Computed values

1. potassium osmate [C2/m, No. 12]: r2SCAN meta-GGA mean Bader basin volume (K) 19.6 Å³, mean Bader basin volume (Os) 14.8 Å³, mean Bader basin volume (O) 18.1 Å³
2. BaCaAg10 [Pmmm]: r2SCAN meta-GGA mean Bader basin volume (Ba) 26.9 Å³, mean Bader basin volume (Ca) 15.7 Å³, mean Bader basin volume (Ag) 21.8 Å³
3. Sc2Pt2Ga3Al [Cm, No. 8]: r2SCAN meta-GGA mean Bader basin volume (Sc) 11.4 Å³, mean Bader basin volume (Pt) 26.9 Å³, mean Bader basin volume (Ga) 16.8 Å³, mean Bader basin volume (Al) 8.7 Å³
4. Sr5Sn2Bi [I4/mcm, No. 140]: r2SCAN meta-GGA mean Bader basin volume (Sr) 24.4 Å³, mean Bader basin volume (Sn) 52.2 Å³, mean Bader basin volume (Bi) 67.0 Å³